Relaxed structures from a DFT study of interstitial H near the interface of Al2O3 on In-terminated InAs(001)

They can include metastable forms and reference structures, such as a clean host or a free molecule. Learned potentials proposed many of the starting structures, and made any amorphous part.

A periodic cell (Al62As40H3In48O104, charge -1), relaxed in HSE06:
257
Lattice="12.2171 0 0 0 12.2171 0 -0.1269 -0.2775 28.9809" pbc="T T T"
In 2.62 0.613 0.385
In 12.028 9.114 0.545
In 6.237 8.761 0.551
In 9.032 6.271 0.686
In 6.157 3.24 0.827
In 9.317 11.695 0.779
As 1.782 3.137 1.148
As 4.359 7.308 1.64
As 1.562 10.743 1.757
As 10.675 1.36 1.92
As 4.775 1.337 1.957
As 7.44 10.54 2.086
As 10.7 7.582 2.199
As 7.643 4.742 2.28
H 1.087 5.11 2.515
In 3.146 9.094 3.186
In 3.18 2.815 3.432
In 0.053 12.097 3.441
In 9.216 3.007 3.479
In 0.099 6.077 3.55
In 5.884 6.255 3.51
In 9.089 9.091 3.556
In 6.159 12.164 3.645
As 1.507 1.463 4.97
As 10.723 4.533 5.006
As 4.452 4.559 4.964
As 1.594 7.717 4.951
As 4.515 10.588 4.956
As 10.66 10.659 5
As 7.683 1.523 5.055
As 7.541 7.6 5.065
In -0.017 2.982 6.503
In 6.03 3.037 6.463
In 9.1 6.013 6.463
In 2.967 6.107 6.506
In -0.024 9.103 6.476
In 6.044 9.141 6.543
In 3.006 12.121 6.467
In 9.165 -0.05 6.551
As 4.542 1.444 7.979
As 1.477 4.521 8.026
As 7.573 4.519 8.009
As 10.638 7.541 7.977
As 4.569 7.556 8.046
As 1.479 10.632 8.013
As 10.673 1.485 8.054
As 7.589 10.656 8.056
In 12.171 -0.084 9.526
In 3.006 2.959 9.493
In 9.087 2.993 9.522
In 12.092 5.976 9.528
In 3.049 9.13 9.488
In 9.105 9.052 9.501
In 6.057 -0.032 9.564
In 6.067 6.008 9.57
As 1.509 7.524 10.883
As 1.457 1.455 11.043
As 4.544 4.418 11.048
As 10.636 10.594 11.001
As 7.574 1.514 11.088
As 10.588 4.447 11.126
As 7.612 7.525 11.071
As 4.506 10.669 11.073
In 2.949 5.978 12.421
In 0.038 9.047 12.381
In 9.117 -0.077 12.499
In 6.037 9.063 12.516
In 2.984 0.006 12.601
In 12.106 2.86 12.615
In 6.022 2.953 12.687
In 9.112 6.024 12.662
As 4.382 7.55 13.9
As 10.853 7.537 13.923
As 1.454 4.457 14.009
As 1.422 10.609 13.991
As 7.504 10.7 13.951
As 10.653 1.264 14.21
As 7.465 4.57 14.235
As 4.477 1.424 14.26
In 9.213 9.181 15.146
In 8.761 2.612 15.395
In 0.001 5.96 15.544
In 2.939 9.16 15.518
In 3.177 3.298 15.571
In 5.678 6.034 15.618
H 8.221 7.75 15.618
In 12 11.696 15.724
In 5.892 11.885 15.733
O 7.204 1.334 16.026
O 4.74 10.098 16.12
O 10.989 9.931 16.258
O 4.001 5.026 16.525
O 10.824 5.141 16.699
O 6.38 7.551 16.905
O 1.382 6.691 17.003
O 3.767 7.703 17.099
O 1.175 0.058 17.225
Al 5.153 8.763 17.206
O 8.28 9.834 17.25
O 2.388 2.581 17.366
O 8.944 2.679 17.432
O 1.756 9.61 17.487
Al 3.03 6.107 17.62
O 9.721 7.737 17.566
Al 7.939 8.104 17.557
Al 9.77 5.96 17.736
Al 7.259 1.339 17.787
O 11.465 1.777 17.769
Al 10.738 9.188 17.83
O 8.137 5.333 17.901
O 6.026 0.048 17.957
Al 0.925 1.658 17.955
Al 1.346 8.054 18.135
O 8.673 0.459 18.437
Al 1.86 11.131 18.377
Al 8.654 10.952 18.53
Al 8.205 3.758 18.598
O 5.678 9.612 18.609
Al 9.994 1.753 18.695
O 6.715 2.769 18.727
O 10.412 10.644 18.787
O 11.994 8.43 18.878
O 3.426 11.493 18.901
Al 2.92 3.098 18.99
O 2.61 4.83 18.962
Al 5.094 11.221 19.012
O 2.48 7.301 19.267
O 7.559 7.725 19.274
O 5.508 5.107 19.408
O 10.087 5.928 19.462
O 1.579 2.105 19.622
Al 6.413 6.475 19.827
O 0.772 11.514 19.847
O 9.216 3.03 19.865
Al 5.774 3.524 20.028
O 7.997 10.239 19.953
O 4.217 2.619 20.11
Al 11.182 11.499 20.126
Al 6.555 9.125 20.181
O 10.628 0.93 20.275
O 0.28 6.167 20.308
O 5.284 7.769 20.313
O 11.568 3.392 20.43
Al 1.964 5.643 20.435
Al 11.176 5.037 20.5
Al 11.608 7.783 20.519
Al 3.586 7.857 20.539
Al 9.099 6.61 20.821
O 5.513 10.72 20.794
O 9.869 8.175 20.911
Al 0.817 2.787 21.078
O 7.502 6.041 21.175
O 2.952 9.373 21.153
Al 10.104 2.366 21.343
Al 1.527 -0.085 21.384
Al 8.898 9.72 21.409
O 5.957 1.029 21.541
O 6.738 3.562 21.502
O 3.117 6.458 21.494
O 10.555 10.549 21.483
O 3.277 0.05 21.6
Al 4.258 1.585 21.649
O 1.732 4.205 21.613
O 10.212 5.592 21.84
O 0.236 8.295 21.903
O 7.335 8.774 21.906
Al 4.032 10.594 21.924
O 0.825 1.357 22.093
Al 6.533 11.679 22.235
O 8.779 1.633 22.321
Al 1.635 9.278 22.445
O 0.824 10.898 22.407
O 8.22 11.097 22.39
Al 7.08 2.131 22.496
Al 7.12 5.114 22.649
O 11.014 2.922 22.855
O 4.056 2.596 23.009
O 5.334 5.115 22.988
Al 4.069 6.337 22.955
Al 11.403 10.735 23.034
O 4.822 7.873 23.106
O 5.229 11.024 23.204
Al 8.958 0.16 23.425
O 8.587 4.426 23.397
Al 1.558 4.606 23.411
Al 6.522 8.119 23.353
O 10.811 0.162 23.471
O 0.151 5.605 23.461
O 2.944 10.205 23.514
Al 12.042 1.653 23.607
Al 10.45 5.016 23.563
O 7.091 0.567 23.694
O 1.732 8.113 23.734
Al -0.009 7.428 23.807
O 7.237 6.597 23.913
Al 4.93 3.701 24.003
O 6.599 2.928 24.089
O 2.981 5.498 24.096
O 11.417 9.372 24.124
O 1.116 3.113 24.218
O 10.46 6.752 24.281
Al 4.018 11.225 24.438
Al 8.339 3.625 24.946
O 6.513 9.055 24.931
O 3.509 0.476 25.046
O 8.8 11.43 25.017
Al 2.464 9.047 25.056
O 0.49 0.93 25.196
Al 6.709 1.224 25.274
O 10.087 4.14 25.266
Al 7.387 10.45 25.524
O 8.299 1.975 25.749
O 4.665 4.377 25.654
Al 7.206 6.33 25.692
O 0.406 7.636 25.664
Al 1.28 2.425 25.805
Al 3.725 5.948 25.804
O 3.439 7.755 25.79
O 4.101 10.095 25.784
Al 11.835 9.3 25.863
O 1.284 10.168 25.893
Al 10.314 6.863 26.006
O 7.313 4.582 26.074
Al 5.077 8.469 26.103
O 6.25 11.723 26.064
O 5.497 2.021 26.262
O 5.59 6.777 26.261
Al 0.573 11.772 26.326
O 11.224 10.976 26.414
Al 3.941 1.27 26.48
O 8.6 7.07 26.468
Al 9.542 11.268 26.649
O 2.744 2.474 26.75
Al 10.952 4.056 26.779
O 10.584 8.425 26.813
Al 5.937 3.676 26.884
O 2.325 5.602 26.938
O 8.308 9.992 26.949
O 0.234 3.179 26.974
O 11.424 5.745 26.95
Al 0.807 6.641 27.079
Al 4.969 10.957 27.103
Al 8.653 1.981 27.511
Al 9.027 8.581 27.721
O 5.486 9.378 27.682
O 4.014 0.023 27.779
O 9.096 0.284 27.834
O 10.11 2.885 27.837
O 0.862 0.348 27.865
O 7.19 2.708 28.099
In 2.861 4.039 28.217
O 4.942 4.031 28.331
H 9.381 5.146 28.266
O 0.879 7.657 28.443
In 11.856 1.93 28.711
O 7.982 7.777 28.94
O 10.066 9.763 28.874

A periodic cell (Al62As40H3In48O104, net moment 1 μB), relaxed in HSE06:
257
Lattice="12.2171 0 0 0 12.2171 0 -0.1269 -0.2775 28.9809" pbc="T T T"
In 2.684 0.2 0.344
In 6.219 8.744 0.519
In 11.957 9.027 0.493
In 8.96 6.224 0.63
In 6.133 3.246 0.806
In 9.297 11.7 0.757
As 1.596 3.736 1.306
As 4.351 7.272 1.606
H 0.762 5.011 1.809
As 1.464 10.601 1.81
As 10.689 1.346 1.903
As 4.506 1.47 1.874
As 7.353 10.599 2.016
As 10.592 7.559 2.164
As 7.612 4.712 2.284
In 3.13 9.003 3.193
In 3.021 2.942 3.459
In 9.175 2.959 3.461
In 5.854 6.241 3.505
In 8.993 9.127 3.509
In 0.015 12.088 3.46
In 5.956 12.179 3.525
In 12.18 6.078 3.553
As 1.564 7.636 4.924
As 4.448 10.562 4.93
As 1.465 1.454 4.973
As 7.57 1.471 4.955
As 10.674 4.467 5.003
As 4.438 4.556 4.978
As 7.508 7.599 5.04
As 10.614 10.628 4.969
In 12.16 2.948 6.531
In 6.009 3.005 6.455
In 9.061 6.005 6.453
In 2.941 6.07 6.535
In 6.011 9.135 6.527
In 12.156 9.07 6.45
In 2.974 12.109 6.468
In 9.085 12.147 6.494
As 4.514 1.428 7.97
As 10.597 1.451 8.025
As 1.439 4.495 8.034
As 7.539 4.503 7.992
As 10.61 7.521 7.961
As 4.536 7.555 8.034
As 1.438 10.611 7.987
As 7.553 10.643 8.039
In 2.981 2.939 9.502
In 9.056 2.986 9.521
In 12.063 5.968 9.534
In 9.08 9.043 9.491
In 3.018 9.128 9.486
In 12.124 12.117 9.504
In 6.032 -0.042 9.564
In 6.035 5.999 9.561
As 1.486 7.516 10.877
As 1.421 1.432 11.027
As 4.521 4.409 11.043
As 10.609 10.58 10.995
As 7.549 1.505 11.084
As 10.563 4.435 11.123
As 7.59 7.513 11.056
As 4.482 10.661 11.067
In 2.929 5.973 12.422
In 0.02 9.041 12.383
In 9.099 -0.082 12.5
In 6.024 9.059 12.51
In 2.964 0.003 12.6
In 12.092 2.854 12.615
In 6.007 2.95 12.69
In 9.094 6.023 12.663
As 10.84 7.532 13.926
As 4.367 7.55 13.891
As 1.441 4.45 14.01
As 1.41 10.604 13.989
As 7.494 10.692 13.951
As 10.64 1.259 14.208
As 7.451 4.569 14.235
As 4.466 1.418 14.257
In 9.219 9.192 15.156
In 8.757 2.617 15.4
In 2.94 9.166 15.52
In 3.175 3.298 15.571
In -0.001 5.96 15.552
In 5.668 6.046 15.613
H 8.233 7.758 15.636
In 12.004 11.703 15.73
In 5.896 11.888 15.741
O 7.204 1.339 16.035
O 4.74 10.102 16.122
O 10.997 9.936 16.265
O 4 5.026 16.522
O 10.822 5.152 16.712
O 6.382 7.557 16.901
O 1.383 6.691 17.011
O 3.771 7.703 17.09
O 1.183 0.061 17.227
Al 5.155 8.767 17.208
O 8.274 9.852 17.246
O 2.402 2.582 17.373
O 8.954 2.686 17.436
Al 7.945 8.118 17.548
O 1.764 9.614 17.49
Al 3.034 6.108 17.62
O 9.731 7.755 17.578
Al 7.27 1.343 17.797
O 11.481 1.789 17.778
Al 9.782 5.979 17.758
Al 10.758 9.194 17.842
O 8.153 5.349 17.945
O 6.037 0.05 17.967
Al 0.941 1.661 17.963
Al 1.359 8.057 18.14
O 8.688 0.468 18.444
Al 1.87 11.136 18.381
Al 8.664 10.96 18.53
Al 8.224 3.762 18.61
O 5.669 9.612 18.618
Al 10.01 1.761 18.701
O 6.737 2.772 18.743
O 10.422 10.649 18.795
O 12.012 8.437 18.895
O 3.433 11.499 18.913
Al 2.942 3.099 18.993
O 2.626 4.831 18.969
Al 5.101 11.226 19.019
O 2.501 7.306 19.267
O 7.563 7.747 19.265
O 5.524 5.113 19.422
O 10.131 5.958 19.479
O 1.604 2.102 19.633
Al 6.442 6.479 19.82
O 9.251 3.048 19.871
O 0.782 11.525 19.852
Al 5.795 3.532 20.039
O 8.008 10.251 19.957
O 4.238 2.625 20.118
Al 11.193 11.508 20.131
Al 6.57 9.129 20.178
O 10.649 0.941 20.284
O 0.312 6.17 20.329
O 5.308 7.767 20.334
Al 1.994 5.644 20.446
O 11.6 3.394 20.462
Al 11.208 5.04 20.507
Al 11.626 7.781 20.532
Al 3.606 7.867 20.533
Al 9.135 6.608 20.846
O 5.527 10.727 20.805
O 9.888 8.181 20.931
Al 0.858 2.791 21.091
O 7.533 6.044 21.171
O 2.97 9.373 21.17
Al 1.537 -0.071 21.387
Al 10.141 2.382 21.353
Al 8.915 9.727 21.41
O 5.983 1.04 21.547
O 6.765 3.567 21.514
O 3.143 6.471 21.497
O 10.569 10.564 21.494
O 3.288 0.062 21.604
Al 4.281 1.589 21.648
O 1.771 4.206 21.63
O 10.24 5.579 21.852
O 0.241 8.287 21.934
O 7.354 8.781 21.901
Al 4.044 10.61 21.927
O 0.85 1.373 22.122
Al 6.551 11.687 22.236
O 8.813 1.646 22.326
O 0.838 10.904 22.406
O 8.238 11.1 22.401
Al 7.111 2.134 22.502
Al 1.645 9.284 22.455
Al 7.156 5.114 22.644
O 11.041 2.951 22.895
Al 4.108 6.341 22.946
O 4.072 2.587 23.019
O 5.369 5.115 22.993
Al 11.42 10.753 23.043
O 4.849 7.876 23.147
O 5.227 11.076 23.211
Al 6.557 8.116 23.342
Al 8.992 0.172 23.418
O 8.61 4.414 23.412
Al 1.596 4.605 23.426
O 10.85 0.188 23.484
O 0.187 5.599 23.479
O 2.95 10.231 23.521
Al 12.071 1.673 23.642
Al 10.492 4.986 23.57
O 7.13 0.572 23.698
Al 0.011 7.421 23.805
O 1.74 8.138 23.762
O 7.281 6.599 23.896
Al 4.95 3.7 23.997
O 6.609 2.912 24.108
O 3.018 5.509 24.089
O 11.423 9.412 24.156
O 1.168 3.122 24.27
O 10.486 6.74 24.28
Al 4.008 11.274 24.436
O 6.558 9.062 24.909
Al 8.373 3.625 24.963
O 8.86 11.44 25.008
O 3.469 0.488 25.121
Al 2.51 9.078 25.055
O 0.506 0.954 25.268
Al 6.733 1.244 25.271
O 10.12 4.125 25.289
Al 7.438 10.462 25.482
O 4.672 4.361 25.652
Al 7.245 6.331 25.67
O 0.382 7.629 25.671
O 8.321 1.984 25.77
Al 3.759 5.962 25.777
O 3.458 7.769 25.796
O 4.141 10.104 25.75
Al 1.332 2.439 25.86
Al 11.858 9.314 25.879
O 1.318 10.173 25.932
Al 10.365 6.876 26.006
Al 5.11 8.463 26.048
O 6.297 11.727 26.04
O 7.334 4.586 26.076
O 5.611 6.767 26.209
O 5.516 2.007 26.296
Al 0.619 11.782 26.372
Al 3.964 1.264 26.547
O 8.635 7.078 26.454
O 11.267 10.993 26.489
Al 9.571 11.278 26.646
Al 10.976 4.048 26.806
O 2.763 2.459 26.888
Al 5.95 3.684 26.869
O 2.344 5.615 26.9
O 10.611 8.434 26.852
O 8.334 9.997 26.923
O 0.281 3.193 27.037
O 11.441 5.739 26.975
Al 0.826 6.635 27.068
Al 5.046 10.927 27.058
Al 8.679 1.987 27.529
O 5.517 9.346 27.641
Al 9.013 8.57 27.699
O 4.081 -0.051 27.795
O 9.097 0.282 27.835
O 0.974 0.351 27.942
O 10.155 2.865 27.87
O 7.209 2.716 28.116
In 2.891 4.13 28.235
H 9.33 5.099 28.221
O 4.957 4.062 28.32
O 0.909 7.623 28.456
In 11.947 1.967 28.775
O 7.953 7.755 28.908
O 10.022 9.739 28.899

A periodic cell (Al62As40H2In48O104), relaxed in r2SCAN:
256
Lattice="12.2171 0 0 0 12.2171 0 -0.1269 -0.2775 28.9809" pbc="T T T"
In 2.697 0.154 0.321
In 6.231 8.699 0.488
In 8.971 6.174 0.571
In 11.946 8.943 0.594
In 9.317 11.661 0.746
In 6.1 3.183 0.806
As 1.376 4.074 1.481
As 4.372 7.191 1.534
As 1.491 10.547 1.782
As 10.716 1.291 1.897
As 4.468 1.435 1.883
As 7.371 10.541 2
As 7.649 4.641 2.226
As 10.57 7.436 2.192
In 3.147 8.908 3.132
In 0.116 5.851 3.228
In 9.206 2.896 3.442
In 2.917 2.953 3.359
In 5.87 6.16 3.448
In 0.047 12.036 3.448
In 8.988 9.05 3.519
In 5.944 12.12 3.497
As 1.567 7.467 4.772
As 7.582 1.406 4.916
As 10.78 4.418 4.886
As 4.451 4.464 4.912
As 4.453 10.474 4.888
As 10.639 10.555 4.934
As 1.501 1.395 4.954
As 7.5 7.516 5.021
In -0.029 8.935 6.343
In 6.024 2.944 6.411
In 9.139 5.939 6.36
In 3.003 12.039 6.434
In 12.178 2.884 6.486
In 2.975 5.994 6.46
In 6.018 9.07 6.506
In 9.103 12.082 6.457
As 4.535 1.368 7.941
As 7.587 4.453 7.915
As 10.639 7.455 7.918
As 1.446 10.51 7.907
As 10.609 1.396 7.987
As 1.461 4.44 7.989
As 4.533 7.49 7.999
As 7.566 10.587 8.009
In 12.145 12.038 9.441
In 6.054 -0.091 9.544
In 3 2.89 9.466
In 9.071 2.94 9.485
In 6.073 5.943 9.504
In 12.095 5.911 9.504
In 9.105 8.987 9.451
In 3.025 9.073 9.457
As 1.501 7.469 10.868
As 1.434 1.371 10.979
As 4.55 4.361 11.005
As 7.606 7.468 11.023
As 10.626 10.534 10.964
As 4.493 10.612 11.039
As 7.565 1.47 11.063
As 10.578 4.392 11.094
In 2.971 5.934 12.403
In 0.033 9.003 12.372
In 9.122 -0.115 12.476
In 6.043 9.02 12.492
In 2.982 -0.036 12.577
In 12.115 2.81 12.579
In 9.111 5.985 12.642
In 6.021 2.914 12.684
As 4.393 7.516 13.892
As 10.838 7.507 13.921
As 7.495 10.68 13.929
As 1.459 4.415 13.986
As 1.419 10.579 13.978
As 10.656 1.238 14.192
As 7.46 4.549 14.23
As 4.473 1.383 14.253
In 9.206 9.172 15.147
In 8.777 2.601 15.388
In 0.018 5.935 15.531
In 2.947 9.142 15.515
In 3.195 3.28 15.564
In 5.695 6.031 15.644
H 8.189 7.756 15.627
In 12.018 11.698 15.72
In 5.908 11.865 15.755
O 7.215 1.319 16.032
O 4.754 10.083 16.121
O 10.99 9.938 16.247
O 4.009 5.011 16.534
O 10.837 5.129 16.707
O 1.393 6.686 16.994
O 6.374 7.54 16.967
O 3.773 7.699 17.097
O 1.173 0.064 17.237
Al 5.152 8.77 17.238
O 8.263 9.852 17.255
O 2.41 2.577 17.373
O 8.945 2.693 17.432
O 9.731 7.762 17.547
O 1.777 9.625 17.491
Al 3.039 6.097 17.626
Al 7.946 8.113 17.57
Al 9.795 5.985 17.73
Al 7.273 1.35 17.799
O 11.481 1.829 17.782
Al 10.75 9.212 17.825
O 8.158 5.366 17.918
O 6.051 0.052 17.993
Al 0.939 1.669 17.962
Al 1.365 8.061 18.119
Al 1.868 11.144 18.399
O 8.695 0.482 18.454
Al 8.651 10.971 18.538
Al 8.215 3.782 18.596
O 5.67 9.63 18.64
Al 10.009 1.78 18.702
O 6.73 2.785 18.738
O 10.415 10.653 18.807
O 12.01 8.441 18.854
O 3.437 11.529 18.904
Al 2.945 3.1 18.993
O 2.618 4.831 18.972
Al 5.1 11.245 19.057
O 2.489 7.301 19.262
O 7.594 7.737 19.303
O 5.5 5.119 19.403
O 10.134 6.012 19.458
O 1.592 2.118 19.639
Al 6.41 6.488 19.82
O 9.257 3.091 19.864
O 0.77 11.544 19.868
Al 5.784 3.539 20.036
O 7.989 10.271 19.967
O 4.23 2.634 20.13
Al 11.18 11.524 20.147
Al 6.555 9.146 20.209
O 10.647 0.969 20.292
O 0.3 6.178 20.325
O 5.289 7.78 20.323
Al 1.99 5.661 20.445
O 11.591 3.423 20.529
Al 11.173 5.069 20.511
Al 11.595 7.784 20.466
Al 3.583 7.894 20.531
Al 9.073 6.674 20.789
O 9.879 8.227 20.907
O 5.505 10.721 20.855
Al 0.877 2.821 21.098
O 2.927 9.395 21.138
O 7.499 6.048 21.169
Al 1.504 -0.035 21.418
Al 10.131 2.415 21.36
Al 8.897 9.762 21.425
O 6.758 3.579 21.508
O 3.115 6.508 21.515
O 10.537 10.61 21.531
O 3.255 0.09 21.59
O 5.969 1.052 21.556
O 1.794 4.227 21.639
Al 4.263 1.595 21.666
O 10.191 5.642 21.837
O 0.202 8.331 21.874
O 7.36 8.775 21.906
Al 4.002 10.625 21.97
O 0.819 1.424 22.162
O 8.803 1.664 22.313
Al 6.497 11.706 22.299
O 0.797 10.935 22.424
O 8.194 11.114 22.427
Al 7.098 2.15 22.506
Al 1.644 9.321 22.487
Al 7.137 5.12 22.644
O 4.06 2.585 23.048
O 10.981 3.027 22.957
O 5.34 5.123 22.986
Al 4.098 6.367 22.956
O 4.849 7.902 23.124
Al 11.396 10.8 23.082
Al 6.554 8.128 23.349
O 5.148 11.168 23.278
Al 8.973 0.201 23.42
O 8.607 4.436 23.412
Al 1.588 4.671 23.428
O 0.154 5.643 23.379
O 2.92 10.216 23.449
O 10.835 0.241 23.513
Al 10.472 4.96 23.533
Al 12.098 7.471 23.534
O 7.123 0.611 23.717
Al 12.04 1.75 23.691
O 1.578 8.125 23.784
O 7.257 6.598 23.906
Al 4.943 3.71 24.009
O 6.618 2.963 24.104
O 2.994 5.57 24.114
O 11.416 9.425 24.185
O 1.144 3.218 24.314
O 10.526 6.819 24.256
Al 3.848 11.234 24.488
O 6.57 9.083 24.902
Al 8.341 3.656 24.974
O 8.869 11.453 24.999
O 3.318 0.479 25.172
O 0.416 1.098 25.345
Al 6.73 1.244 25.306
O 10.078 4.227 25.331
Al 2.155 8.825 25.304
Al 7.449 10.472 25.492
O 4.66 4.387 25.657
Al 7.195 6.339 25.682
O 8.323 2.009 25.776
Al 3.76 5.978 25.819
O 3.467 7.782 25.798
O 4.2 10.153 25.806
Al 1.306 2.563 25.924
Al 11.84 9.415 25.934
O 1.315 10.362 25.883
Al 10.289 6.872 25.968
Al 5.086 8.527 26.038
O 7.298 4.6 26.104
O 0.758 7.975 26.103
O 6.375 11.772 26.104
O 5.59 6.81 26.237
O 5.46 2.024 26.252
O 8.597 7.093 26.433
Al 0.605 11.906 26.407
Al 3.899 1.296 26.55
O 11.257 11.063 26.545
Al 9.555 11.34 26.642
O 10.61 8.423 26.787
Al 5.9 3.687 26.884
Al 10.949 4.137 26.851
O 11.489 5.833 26.863
O 8.365 10.016 26.933
O 2.737 2.521 26.965
O 2.366 5.647 26.965
O 0.282 3.329 27.125
Al 5.098 10.974 27.086
Al 0.858 6.647 27.251
Al 8.673 2.012 27.541
Al 9.035 8.577 27.694
O 5.564 9.374 27.659
O 4.106 -0.004 27.808
O 9.076 0.306 27.855
O 10.145 2.898 27.885
O 0.974 0.445 27.999
O 7.17 2.71 28.095
H 9.427 5.157 28.115
O 4.908 4.039 28.352
In 2.829 4.2 28.389
O 0.846 7.258 28.846
In 11.959 2.096 28.866
O 7.982 7.724 28.89
O 10.047 9.673 28.914
